Task: estimate the r²SCAN+rVV10 result for the reaction O-H* + Ta(NMe2)5 → O-Ta(NMe2)4* + HNMe2 (first ligand exchange) on amorphous HfO₂ with 6.7×10¹⁴ OH/cm² (1.19 nm² cell) (remark: one patch of a glass that a learned potential made).
Answer: d(Ta-O) of the new bond, product 1.92 Å

Task: estimate the GGA-PBEsol result for polar orthorhombic (Pca21) HfO2 with Fe on 18.8% of the cation sites and compensating vacancies on 4.69% of the O sites (stress-free, one quasi-random Hf26Fe6O61 cell, uniform polarization reversal with the polar and spacer layers swapping roles) (remark: the same calculation in r2SCAN+rVV10 missed its lab check; an electronic state is unsure; real films switch at far lower fields).
Answer: Ec (intrinsic, max. path slope, forward) 9.3 MV/cm and intrinsic coercive field from the maximum slope of the switching path, backward 5.7 MV/cm